| formula | space group | system | method | result |
|---|---|---|---|---|
| SrAl2Ge2O8 | P-3 | - | r2SCAN | bulk modulus 91 GPa |
| Ba2Ag3GaGe4 | P-4m2 | - | r2SCAN | absorption cross section per unit volume of a small sphere in water from 400 to 700 nm 19 μm²/μm³; absorption cross section per unit volume of a small sphere in water from 700 to 1350 nm 7.8 μm²/μm³ |
| TiRh4Zn3 | P4/mmm | - | r2SCAN | lightness in the CIE L*a*b* color space 78; CIE a* 1; yellowness (b*) -2; chroma in the CIE L*a*b* colour space 2 |
| Y₃Mg₂RuIr₂Zn | Amm2 | 99Ru Mössbauer parameters | r2SCAN | Ru isomer shift relative to Ru metal -0.14 mm/s; eQV_zz(Ru) 0.28 mm/s; ruthenium electric field gradient (Vzz) 3.66 ×10²¹ V/m²; Ru-site field-gradient asymmetry parameter 0.61 |
| Hf₃V₂Ga₆ | Pmmn | - | r2SCAN | maximum sphere-projected spin moment 1.54 Bohr magnetons; average spin splitting within 1 eV below the valence band maximum 0.041 eV; mean spin splitting ⟨ΔEs⟩ of the empty bands (lowest 1 eV) 0.072 eV; highest degree of spin polarisation of an electric current 10 %; energy of the most stable non-altermagnetic spin configuration with respect to the most stable altermagnetic one 18 meV per magnetic atom |
| NbAu | P4/mmm | - | r2SCAN | N(EF) 0.75 per eV per atom |
| MgRuP | P4/nmm | - | r2SCAN | interband imaginary permittivity ε″ at 3 eV 11; interband imaginary permittivity ε″ at 5 eV 8.1 |
| Cs₃GdF₆ | I4/m | - | r2SCAN shifted to the HSE06 gap | refractive index extrapolated to infinite wavelength 1.47; high-frequency relative permittivity 2.17; real part of the complex refractive index at 589 nm 1.48; long-wavelength refractive-index anisotropy 0.004; Δn at 589 nm 0.004; Abbe number (νd) 87 |